Calculated properties

Sb4S3Te3 in Cm, nanosheet, 2L / PBE+D3(BJ) (remark: doubtful) / ionisation energy 4.54 eV